Computed values

1. InGaZnO4 quenched into the amorphous state at 270 K ps⁻¹, O atom (bonded to 2 In, 1 Ga and 1 Zn; 2.69 Å from the defect) at an O vacancy holding one H (charge -1; as H on metal; the missing O was bonded to 2 In and 1 Ga; nearest metals Ga at 1.6 Å, In at 2.1 Å, In at 2.7 Å, Ga at 3.5 Å and Ga at 3.6 Å): r²SCAN (remark: not checked against measurements; a learned potential made the glass; it may ionize in a larger cell; metals trap two of the electrons, and in HSE06 such forms are almost never as stable as charge +1; without the cell's charged background, about 0.2 eV higher per unit of positive charge; with the core hole its sign may differ) initial-state O 1s binding-energy shift (relative to its element's mean in the defect-free film) 0.05 eV, initial-state O 1s binding-energy shift (relative to the same atom without the defect) -0.38 eV